{"compound": "SrCa(O2)2", "space_group": "C2, No. 5", "method": "DD-r²SCANH with spin-orbit coupling", "excess of the least direct gap over the band gap by DD-r2SCANH [eV]": 0.54}